First-principles data

compound & symmetry & system & method & remark & result \\
\hline
cubic Cs2PdH6 & Fm-3m & - & SOGGA & - & volume 19 A^3/atom \\
CsMg2Cd2As3 & Pmmm & - & DFT (r2SCAN) & - & heat of formation -0.6 eV atom⁻¹ \\
rutile MgF2 & - & (110) biaxial strain, ε = +3% & CHGNet 0.3.0 (machine-learned potential) & - & elastic strain energy 11.59 meV per atom; mean in-plane normal stress in the tension-positive convention 5.157 GPa \\
monoclinic MnCo2Pt8 & C2/m & - & MS-PBEl & doubtful: it includes the strain energy of another functional's geometry & heat of formation -0.2 eV atom⁻¹ \\